DFT results

Calculations on the Zr-Ga compound ZrGa$_2$ [Cmcm, #63] with r2SCAN meta-GGA yield a formation energy from the elements of -0.5 eV/atom. With r2SCAN+rVV10, we obtain for BPSe2S2 [C2] a formation energy from the elements of -0.2 eV/atom. Calculations on hafnium mercury carbide (Hf$_6$Hg$_4$C$_5$) [R-3m, #166] with r2SCAN meta-GGA yield a formation energy from the elements of -0.8 eV/atom. Calculations on cubic perovskite RbMgH$_3$ with r2SCAN meta-GGA yield a formation energy from the elements of -0.3 eV/atom. With DFT (PBE), we obtain for the La-Ru compound La$_2$Ru [Pnnm, #58] a formation energy from the elements of -0.2 eV/atom. Calculations on barium mercury iodide (BaHgI) [P-3m1, #164] (nonmagnetic calculation) with vdW-DF-cx yield a formation energy from the elements of -1.1 eV/atom. With r2SCAN meta-GGA, we obtain for hafnium gallium germanide (Hf$_5$GaGe$_3$) [P6$_3$/mcm, #193] a formation energy from the elements of -0.7 eV/atom. Calculations on the Th-Rh compound ThRh [Cmcm, #63] with r2SCAN+rVV10 yield a formation energy from the elements of -1.0 eV/atom. Experimentally, it has a formation enthalpy of -232.6 kJ/mol (orthorhombic, 298 K). With r2SCAN meta-GGA, we obtain for the Co-Cu-Ga compound CoCuGa$_3$ [P-3m1, #164] a formation energy from the elements of -0.2 eV/atom. Calculations on rock-salt YbSe [Fm-3m, #225] with r2SCAN+rVV10 yield a formation energy from the elements of -2.3 eV/atom. Measurements on it find a formation enthalpy of -443.9 kJ/mol (298 K, mean of second and third law, EuSe thermal functions used, Knudsen weight loss). Calculations on ThNi2Sb2 [P4/nmm] with r2SCAN meta-GGA yield a formation energy from the elements of -0.6 eV/atom. Calculations on ThTeO$_4$ [Pbcn, #60] with r2SCAN+D4 yield a formation energy from the elements of -2.7 eV/atom. With r2SCAN meta-GGA, we obtain for ZrCuSiP [P4/nmm, #129] a formation energy from the elements of -0.8 eV/atom. Calculations on YPt$_2$B$_2$C [I4/mmm, #139] with r2SCAN meta-GGA yield a formation energy from the elements of -0.7 eV/atom. Calculations on calcium uranium cobalt silicide (CaUCoSi$_6$) [P4mm, #99] with r2SCAN meta-GGA yield a formation energy from the elements of -0.3 eV/atom. With rev-vdW-DF2, we obtain for BeWO4 [I-4] a formation energy from the elements of -2.4 eV/atom. With r2SCAN+U, we obtain for Bi2MnO6 [P42/mnm] a formation energy from the elements of -1.3 eV/atom. Calculations on CdW2S7 [C2] with r2SCAN+rVV10 yield a formation energy from the elements of -0.4 eV/atom. Calculations on double perovskite Ca$_3$TeO$_6$ with DFT (PBEsol) yield a formation energy from the elements of -2.5 eV/atom. With r2SCAN meta-GGA, we obtain for Lu2O2S [P63/mmc] a formation energy from the elements of -3.5 eV/atom. With r2SCAN meta-GGA, we obtain for the Ba-La-Ga-Al compound BaLa$_3$Ga$_5$Al [Amm2, #38] a formation energy from the elements of -0.6 eV/atom. With rev-vdW-DF2, we obtain for TlSbO3 [R-3] a formation energy from the elements of -1.3 eV/atom. With HSE06+D3, we obtain for Cs2Ba2Mg3(CO3)6 [R-3] a formation energy from the elements of -2.2 eV/atom. With r2SCAN meta-GGA, we obtain for Pa2NiIn4Sb2 [I4/mmm] a formation energy from the elements of -0.4 eV/atom.